At the r²SCAN level, O-deficient site (V_O) with added N close to the a-SiO₂/a-InGaZnO₄ interface (depth in a-InGaZnO₄ = 1.3 Å, relative to interface 1) (remark: one site in one model; a metastable level in HSE06; the glass itself may hold the carrier; the same calculation in HSE06 missed its lab check) shows a thermodynamic charge-state transition energy (+1/0) measured from the valence band top of amorphous InGaZnO₄ of 0.33 eV.
According to HSE, an O vacancy near the interface of amorphous Al2O3 on amorphous InGaZnO4 (6.4 Å into the amorphous InGaZnO4 from interface 1, at a site bonded to 2 In + 2 Zn) (remark: one site in one model; a metastable level; the glass itself may hold the carrier; this method missed its lab check) has a thermodynamic charge-state transition energy (+1/0) measured from the valence band top of amorphous InGaZnO₄ of 2.41 eV, an Ec − E(+1/0), amorphous InGaZnO₄ of 0.21 eV, a thermodynamic charge-state transition energy (+1/0) measured from the valence band top of amorphous Al₂O₃ of 1.96 eV and an Ec − E(+1/0), amorphous Al₂O₃ of 3.48 eV.